Computed values

At the PBEsol level, a (001) slab of Nb₂MoCN₂ (Amm2) shows a specific surface energy of 2.64 J/m^2. At the the study of a defect (r²SCAN+rVV10, against HSE06's band edges, with one trapped carrier's self-interaction removed) level, beryllium substituting for aluminum in AgAlSeS (Pna2₁) shows a formation energy of the defect with the Fermi level at mid-gap, under growth conditions that favour it of 0.37 eV. At the r2SCAN level, Sr3La5Mn4Ta4O24 (P1) shows a largest local moment of 4.17 μB, a saturation magnetisation μ_0M_s of 0.20 T and an energy gain of the FM state over the most stable alternative spin configuration of -3 meV per magnetic atom. At the r2SCAN level, a (100) slab of Ag₂BiF₅ (Pnma) shows a specific surface energy of 0.33 J/m^2. According to r2SCAN, YCu₃Al₄O₁₂ (Im-3) has a rigidity modulus of 153 GPa and a tensile modulus of 377 GPa. According to r2SCAN, Sc₇ZrAs₈ (Fm-3m) has a rigidity modulus of 65 GPa and a tensile modulus of 159 GPa. According to r2SCAN, Ba₁₆OsW₇O₄₀ (Cm) has a rigidity modulus of 46 GPa and a tensile modulus of 119 GPa. At the r2SCAN level, the (100) surface of Pd4AuHg3 (P4/mmm) shows a specific surface energy of 1.01 J/m^2. According to r2SCAN, CoPtN (P4/mmm) has a magnetic moment per atom of 0.00 Bohr magnetons per atom. At the r2SCAN level, BaSnAs2 (I-42d) shows a volume of 31.8 A^3/atom. According to r2SCAN, a (100) slab of Zr₅Ge₂ (C2/c) has a work function Φ of 3.43 eV. According to r2SCAN, a (310) slab of FeCo₂Si₃ (P2₁2₁2₁) has a specific surface energy of 2.07 J/m^2. At the r²SCANh level, La6Cu7GaO14 (R-3) shows a calculated energy gap of 3.29 eV. At the DD-RSH-CAM, as a correction to r²SCAN level, the (010) surface of Cs2SnF4 (Cmcm) (remark: about 1.2 eV less on a face of like energy) shows a DD-RSH-CAM ionization energy (IE) of the lowest-energy facet of 5.83 eV and a DD-RSH-CAM electron affinity of 1.60 eV. At the r2SCAN level, VFe4Co3 (R-3m) shows a volume of 11.7 A^3/atom. At the PBEsol level, Li₂TiTaAl₄ (P4/mmm) shows a volume of 15.2 A^3/atom.